At the r2SCAN meta-GGA level, Zr₅Pd₅Cu₂Au₈ in P2/c shows an elastic modulus (E) of 131 GPa. At the r2SCAN meta-GGA level, V₂Mn in P-3m1 shows a calculated band-gap energy of 0.0 eV. At the r2SCAN meta-GGA level, SiTe₂ in I-42d shows a formation energy from the elements of -0.1 eV atom⁻¹. According to r2SCAN meta-GGA, PtGaSi in F-43m has a magnetic moment per atom of 0.0 μB/atom.